Simulation summary

At the r2SCAN+U level, KNaCr2O4 in R-3m shows a mass per unit volume of 4.31 g cm⁻³ and a ΔE vs. competing phases of 4 meV per atom.

According to r2SCAN+rVV10, V3F7 in C2/c has a mass per unit volume of 3.97 g cm⁻³, a ΔE vs. competing phases of -5 meV per atom and a cohesive energy of 5.26 eV atom⁻¹.

According to r2SCAN+rVV10, Dion–Jacobson layered perovskite CsLaTa2O7 has a mass per unit volume of 7.26 g cm⁻³ and a cohesive energy of 7.05 eV atom⁻¹.

According to r2SCAN+rVV10, magnesium scandium selenide spinel has a mass per unit volume of 4.14 g cm⁻³, a ΔE vs. competing phases of 1 meV per atom and a cohesive energy of 4.84 eV atom⁻¹.